W_3 cluster on TiN(111) with O at 100% of the next-layer N sites, before reaction with the surface
functional: r²SCAN+rVV10
remark: this method missed its lab check; rests on an intact structure that is metastable against reacting with the surface; an idealized termination
energy of the heaped or upright form less the flat-lying form: 0.37 eV